Calculated properties

Within rev-vdW-DF2, the band of the W-Cl stretch of Cl bonded to Ru and W (one mode per cell) at the reacting site after the step WCl4* → WCl3* + Cl* (earlier: WCl5 dissociates at its bond to Cl) on bare Ru(0001) (1.0 nm² cell) (remark: such values missed their lab check in r2SCAN+rVV10; the product may have lower forms) is found to have a harmonic wavenumber of 314 cm-1.
The vacancy-aluminum pair (V_O–Al_La) in hexagonal lanthana (P3̄m1) (charge 0, at a 4-fold site of O, C1 but nearly Cs symmetry, local vibrational mode: the highest of 2, mainly a stretch of O-Al) was studied in RPBE at r2SCAN's lattice (remark: its lab check passed, but had no case like this; may lie within the host's longitudinal optical band), where its harmonic wavenumber equals 554 cm-1.
Within r2SCAN+rVV10, a gain peak (mostly the antisymmetric C-H stretch of CH3 bonded to C) in the infrared difference spectrum (after less before, reacting groups only, field normal to the surface, 20 cm-1 line width) of the step O-HfCl3* + tBuOH → O-HfCl2(OtBu)* + HCl (earlier: HfCl4 binds at O-H and loses Cl as HCl) on α-cristobalite SiO₂(101) slab bearing 4.9 single silanols (≡Si-OH) per square nanometer of surface (cell area 1.6 nm²) (remark: such values missed their lab check in r2SCAN+rVV10; the product may have lower forms) is found to have a harmonic wavenumber of 3104 cm-1.
Within rev-vdW-DF2, the band of the scissor of NH2 bonded to Si (mixed with the scissor of NH2 bonded to Hf; one mode per cell) at the reacting site before the step N-Hf(NH2)(NMe2)2* + NH3 → N-Hf(NH2)2(NMe2)* + HNMe2 (earlier: Hf(NMe2)4 binds at N-H and loses NMe2 as HNMe2, then NH3 replaces the grafted group's NMe2 with NH2, releasing HNMe2) on β-Si3N4(0001) with 6.0 NH2 and 6.0 NH per nm² (1.5 nm² cell) (remark: such values missed their lab check in r2SCAN+rVV10) is found to have a harmonic wavenumber of 1499 cm-1.
Within r²SCAN, the calcium-boron pair (Ca_Ga–B_Ga) in wurtzite gallium(III) nitride (P6₃mc) (charge -1, Cs symmetry, further mode above the host's phonon bands: the only one, largest on an N with 3 Ga and 1 Ca as neighbours) (remark: the structure may be metastable in r2SCAN) is found to have a harmonic wavenumber of 762 cm-1.
The band of the O-H stretch of hydrogen-bonded OH bonded to two Hf (3 modes per cell) at the reacting site before the step O-H* + MoO2Cl2 → O-MoO2Cl* + HCl on hydroxylated monoclinic HfO2(001), with 7.6 bridging OH per nm² (1.1 nm² cell) was studied in r2SCAN+rVV10 (remark: such values missed their lab check in r2SCAN+rVV10), where its harmonic wavenumber (intensity-weighted mean) equals 3442 cm-1 and its harmonic wavenumber with D in place of H equals 2506 cm-1.
The oxygen-boron pair (O_As–B_Ga) in zinc blende gallium(III) arsenide (charge +1, Cs symmetry, local vibrational mode: the 3rd highest of 4) was studied in r²SCAN (remark: the structure may be metastable in r2SCAN), where its harmonic wavenumber equals 453 cm-1, its harmonic wavenumber (64-site cell, one k-point) equals 457 cm-1, its harmonic wavenumber (¹⁸O in place of ¹⁶O at the defect's O) equals 440 cm-1 and its harmonic wavenumber (¹⁰B in place of ¹¹B at the defect's B) equals 463 cm-1.
Within HSE06 at r2SCAN's lattice, N on P's site next to Zn on Ga's site in zinc-blende GaP (F-43m) (charge -1, C3v symmetry, local vibrational mode: the 2nd highest of 2) is found to have a harmonic wavenumber (64-site cell, one k-point) of 448 cm-1.
Within GGA-PBEsol, the hydrogen-bismuth pair (Hᵢ–Bi_Ge) in germanium-I (at the measured lattice, charge 0, C3v symmetry, local vibrational mode: the highest of 2, mainly a stretch of Ge-H) (remark: the cell may be too small) is found to have a harmonic wavenumber (64-site cell, one k-point) of 1674 cm-1.
Within PBEsol at r2SCAN's lattice, the silicon-nitrogen pair (Si_Hf–N_O) in HfZrO₄ (HZO) (Pc) (polar orthorhombic phase, Hf and Zr in alternate (001) planes, charge +2, at a 4-fold site of O, C1 symmetry, local vibrational mode: the 3rd highest of 4, mainly a stretch of O-Si) (remark: its lab check passed, but had no case like this) is found to have a harmonic wavenumber of 819 cm-1.
The band of the symmetric Si-Cl stretch of Cl bonded to Si (mixed with the Si-Si stretch of Si bonded to three Cl and Si; the highest in wavenumber of 3 such; one mode per cell) at the reacting site before the step O-H* + O-Si(SiCl3)Cl2* → (O)2Si(SiCl3)Cl* + HCl (earlier: Si2Cl6 binds at O-H and loses Cl as HCl; SiCl3 = trichlorosilyl) on a-InGaZnO₄ with 6.9 surface OH sites per nm² (cell area 1.2 nm²) was studied in GGA-PBEsol (remark: such values missed their lab check in r2SCAN+rVV10; one small patch, and a learned potential made the glass), where its harmonic wavenumber equals 593 cm-1.
Interstitial N next to interstitial N in wurtzite AlN (P63mc) (charge -1, C1 symmetry, local vibrational mode: the 2nd highest of 3 found about its light atoms, mainly a stretch of N-N) was studied in PBEsol at r2SCAN's lattice (remark: the defect has a further local mode, which wasn't calculated), where its harmonic wavenumber equals 1122 cm-1.
Within r2SCAN+rVV10, a gain peak (mostly the umbrella of CH3 bonded to C; the highest in wavenumber of 3 such) in the infrared difference spectrum (after less before, reacting groups only, field normal to the surface, 20 cm-1 line width) of the step ZnEt2 → ZnEt* + Et* on bare Mo(110) (1.1 nm² cell) (remark: such values missed their lab check in r2SCAN+rVV10; the product may have lower forms) is found to have a harmonic wavenumber of 1570 cm-1.
The band of the bend of CH bonded to two C and Hf (the 5th highest in wavenumber of 6 such; 6 modes per cell) at the reacting site after the step Si-H* + Hf(MeCp)2Me(OMe) → Si-Hf(MeCp)2(OMe)* + CH4 on H-saturated Si(100)-2×1 (two H per dimer, one on each Si) (cell area 1.2 nm²) was studied in r2SCAN+rVV10 (remark: the product may have lower forms), where its harmonic wavenumber (intensity-weighted mean) equals 832 cm-1 and its harmonic wavenumber with D in place of H equals 653 cm-1.